Formula	Symmetry	Theory	Remark	top zone-centre optical mode [cm⁻¹]
FeCo2Pd	P4/mmm	EAM (force field)	without LO-TO splitting	268